Simulation summary

Si5GeC4 [Imm2]
functional: MS2
remark: doubtful: it includes the strain energy of another functional's geometry
energy of mixing from Ge3C2 and Si3C2 in the Imm2 structure: -53.03 meV/atom